Simulation summary

Within r²SCAN, an O vacancy close to the interface between SiO2 and 4H-SiC(11-20) (4.7 Å into the amorphous SiO2 from interface 2, at a site bonded to 2 Si) (remark: one site in one model; a metastable level in HSE06; not converged with the cell's size; the same calculation in HSE06 missed its lab check) is found to have a transition level above valence band of 4H-SiC (+2/+1) of 0.98 eV.